Calculated properties

We ran LDA on boron substituting for carbon (next to 6 Nb) in trigonal HfNbAlC (space group No. 164) (1 in 8) and found that its DOS within ~0.4 eV of E<sub>F</sub> is 0.352 states/eV per atom.
When tetragonal TiRuO<sub>4</sub> (space group No. 113) is calculated with r2SCAN, the DOS within ~0.4 eV of E<sub>F</sub> is 0.472 states/eV per atom.
We ran PBE on Pt substituting for Co (12-fold site) in Mn2Co21B6 (space group Fm-3m) (1 in 21) and found that its DOS within ~0.4 eV of E<sub>F</sub> is 1.121 states/eV per atom, its spin polarization near E<sub>F</sub> is -19.60 %, its net spin magnetic moment per cell is 24.32 μB and its maximum site-projected spin moment is 2.544 μB.
When a neutral vacant antimony site in rhombohedral InGaSbBi (space group No. 160) (28-atom cell) is calculated with r²SCAN+D4, the DOS within ~0.4 eV of E<sub>F</sub> is 0.287 states/eV per atom.
When orthorhombic NbTi<sub>3</sub>Si<sub>2</sub>Ge<sub>2</sub> (space group No. 47) is calculated with PBEsol, the DOS within ~0.4 eV of E<sub>F</sub> is 0.602 states/eV per atom.
We ran PBE on trigonal Sn<sub>3</sub>CGe<sub>2</sub> (space group No. 156) and found that its DOS within ~0.4 eV of E<sub>F</sub> is 0.167 states/eV per atom.
We ran PBE on neutral antisite germanium on the titanium sublattice in orthorhombic ZrTiGe<sub>2</sub>Si<sub>2</sub> (space group No. 22) (36-atom cell) and found that its DOS within ~0.4 eV of E<sub>F</sub> is 0.411 states/eV per atom.
When nickel substituting for rhodium (9-fold site) in hexagonal Rh<sub>2</sub>Al<sub>5</sub> (space group No. 194) (1 in 8) is calculated with PBE, the DOS within ~0.4 eV of E<sub>F</sub> is 0.208 states/eV per atom.
We ran r2SCAN on a neutral vacant oxygen site (next to 3 V) in monoclinic Al<sub>3</sub>V<sub>3</sub>C<sub>4</sub>O<sub>4</sub> (space group No. 6) (28-atom cell) and found that its DOS within ~0.4 eV of E<sub>F</sub> is 0.229 states/eV per atom, its spin polarization near E<sub>F</sub> is 65.98 %, its net spin magnetic moment per cell is 5.236 μB and its maximum site-projected spin moment is 1.208 μB.
When a neutral S-on-Se antisite in Pt3SeS5 (space group P3m1) (36-atom cell) is calculated with r²SCAN+rVV10, the DOS within ~0.4 eV of E<sub>F</sub> is 0.106 states/eV per atom.
When monoclinic W<sub>3</sub>MoSTe<sub>7</sub> (space group No. 6) is calculated with PBE+rVV10L, the DOS within ~0.4 eV of E<sub>F</sub> is 0.317 states/eV per atom.
When Ge2Sn3Si3 (space group R3m) is calculated with PBEsol, the DOS within ~0.4 eV of E<sub>F</sub> is 0.081 states/eV per atom, the Voigt–Reuss–Hill shear modulus is 36.98 GPa, the modulus of elasticity (Hill average) is 92.53 GPa, the C11 is 113.6 GPa, the C12 is 40.55 GPa and the C13 is 30.14 GPa.
We ran PBE on rhombohedral ZrTaNbVC<sub>4</sub> (space group No. 160) and found that its DOS within ~0.4 eV of E<sub>F</sub> is 0.375 states/eV per atom.
When neutral antisite palladium on the cobalt sublattice (site 2 of 5) in monoclinic Co<sub>5</sub>Pd (space group No. 8) (36-atom cell) is calculated with PBEsol, the DOS within ~0.4 eV of E<sub>F</sub> is 0.916 states/eV per atom, the spin polarization near E<sub>F</sub> is -61.91 %, the net spin magnetic moment per cell is 51.44 μB and the maximum site-projected spin moment is 1.797 μB.
We ran PBEsol on Mg7V (space group Fm-3m) (remark: not the ground state) and found that its DOS within ~0.4 eV of E<sub>F</sub> is 0.674 states/eV per atom, its spin polarization near E<sub>F</sub> is 1.86 % and its maximum site-projected spin moment is 2.333 μB.
When tin substituting for antimony (site 2 of 3) in trigonal In<sub>6</sub>PSb<sub>5</sub> (space group No. 164) (20% Sn) is calculated with r2SCAN (remark: doubtful: the k-mesh, or the interpolation on it, may be too coarse), the DOS within ~0.4 eV of E<sub>F</sub> is 0.512 states/eV per atom.
When bismuth substituting for antimony in tetragonal LaSbTe (space group No. 129) (1 in 8) is calculated with PBE (remark: doubtful), the DOS within ~0.4 eV of E<sub>F</sub> is 0.219 states/eV per atom.
When a neutral vacant niobium site in trigonal HfTi<sub>2</sub>NbN<sub>4</sub> (space group No. 156) (32-atom cell) is calculated with PBE, the DOS within ~0.4 eV of E<sub>F</sub> is 0.372 states/eV per atom.
When orthorhombic RuIr<sub>2</sub>NiSi<sub>8</sub> (space group No. 47) is calculated with r2SCAN, the DOS within ~0.4 eV of E<sub>F</sub> is 0.322 states/eV per atom.
When Li7Pb2 (space group Cmmm) is calculated with r²SCAN+rVV10, the DOS within ~0.4 eV of E<sub>F</sub> is 0.169 states/eV per atom.
When oxygen substituting for nitrogen (site 2 of 2) in rhombohedral Zr<sub>4</sub>CN<sub>3</sub> (space group No. 166) (16.7% O) is calculated with PBEsol, the DOS within ~0.4 eV of E<sub>F</sub> is 0.320 states/eV per atom.
When zinc substituting for aluminum in trigonal Al<sub>2</sub>Cu (space group No. 164) (12.5% Zn) is calculated with r2SCAN, the DOS within ~0.4 eV of E<sub>F</sub> is 0.281 states/eV per atom.
When palladium substituting for ruthenium in trigonal RuCu<sub>2</sub>Al<sub>6</sub> (space group No. 164) (1 in 4) is calculated with PBEsol, the DOS within ~0.4 eV of E<sub>F</sub> is 0.358 states/eV per atom.
When Na2H (space group P-3m1) is calculated with PBE, the DOS within ~0.4 eV of E<sub>F</sub> is 0.196 states/eV per atom.
We ran GFN1-xTB (tight binding) on monoclinic PtSSe (space group No. 11) (remark: doubtful: it relaxed to a cell whose proportions differ from the given one's by over 8%) and found that its DOS within ~0.4 eV of E<sub>F</sub> is 0.113 states/eV per atom.
When Si substituting for Ga (site 1 of 3) in Ga3AlN3P (space group P3m1) (16.7% Si) is calculated with PBE, the DOS within ~0.4 eV of E<sub>F</sub> is 0.125 states/eV per atom.
We ran PBE on indium substituting for germanium (next to 4 Ge) in trigonal SnGe<sub>2</sub> (space group No. 156) (1 in 16) and found that its DOS within ~0.4 eV of E<sub>F</sub> is 0.145 states/eV per atom.
When cubic TiCo<sub>4</sub>Al (space group No. 216) is calculated with r2SCAN, the DOS within ~0.4 eV of E<sub>F</sub> is 1.240 states/eV per atom.
When niobium substituting for molybdenum (site 2 of 2) in trigonal TaMoN<sub>2</sub> (space group No. 156) (1 in 8) is calculated with PBE, the DOS within ~0.4 eV of E<sub>F</sub> is 0.304 states/eV per atom.
When tetragonal TiNbO<sub>4</sub> (space group No. 119) is calculated with PBEsol (remark: doubtful), the DOS within ~0.4 eV of E<sub>F</sub> is 0.505 states/eV per atom and the spin polarization near E<sub>F</sub> is 40.81 %.
We ran GFN1-xTB (tight binding) on vanadium substituting for tungsten in hexagonal NbWSe<sub>4</sub> (space group No. 187) (1 in 4) and found that its DOS within ~0.4 eV of E<sub>F</sub> is 0.761 states/eV per atom.
When Ge substituting for Bi in In2GaP2Bi (space group P3m1) (1 in 4) is calculated with vdW-DF-cx, the DOS within ~0.4 eV of E<sub>F</sub> is 0.111 states/eV per atom.